| compound | space group | theory | remark | net magnetic moment [μB/atom] |
|---|---|---|---|---|
| Ni3UO6 | R-3 | r2SCAN+rVV10 | - | 0.20 |
| TiVMo | I4mm | PBE | - | 0.00 |
| MnPtO3 | Pnma | r2SCAN+rVV10 | - | 0.00 |
| ThSiTe | I4/mmm | r²SCAN | - | 0.00 |
| LuPaF8 | P-42m | r2SCAN+U | - | 0.00 |
| Sr3IrCl3 | Pm-3m | r²SCAN | - | 0.00 |
| Pb2ZrTiO6 | R3m | vdW-DF-cx | - | 0.00 |
| YSeCl | Pnma | r2SCAN+D3 | - | 0.00 |
| Li3NbO4 (trilithium niobate) | P6_3mc | r²SCAN | - | 0.00 |
| IrSiS | Pc | r2SCAN+rVV10 | - | 0.00 |
| Mg7Fe3O10 | C2/m | r2SCAN+U | the magnetic order is undecided | 0.25 |
| KAuO2 (potassium aurate(III)) | C2/c | r²SCAN | - | 0.00 |
| Ag2SiP2 | I-42d | HSE06 | - | 0.00 |
| BaPdF6 (barium hexafluoropalladate(IV)) | R-3m | r2SCAN+rVV10 | - | 0.00 |
| Li2BaSrH6 | Fm-3m | r²SCAN | - | 0.00 |
| CrSiS3 | R-3 | PBE | - | 0.00 |
| Li2CoGa4 | P4/mmm | r²SCAN | - | 0.00 |
| CeFe2B5C | Imm2 | PBE | - | 0.00 |
| HgSnF6 | R-3 | r²SCAN | - | 0.00 |
| KAlO2 | Fd-3m | r²SCAN | - | 0.00 |
| Ag2Se | Pbcm | r2SCAN+D4 | - | 0.00 |
| Fe2IrO6 | P4_2/mnm | r²SCAN | the magnetic order is undecided | 0.00 |
| Ba2OI2 | Ibam | r²SCAN | - | 0.00 |
| P4Se3S3Br6 | R3 | r2SCAN+D4 | - | 0.00 |